Calculated properties

With r2SCAN+rVV10, we obtain for NMe3 adsorbed on bare Ge(100), with buckled dimers (p(2×2)) (coverage 0.78 per nm², intact) a shortest bond from adsorbate N to surface Ge of 2.13 Å, a largest change in C-N bond length on adsorption of 0.028 Å and a largest change in C-H bond length on adsorption of -0.012 Å.